DFT results

[r²SCAN] FeMn3 [Immm]: calculated density = 7.28 g/cm3, energy relative to the most stable decomposition products = 47 meV/atom, cohesion energy = 3.54 eV per atom, electronic DOS g(E_F) = 0.75 per eV per atom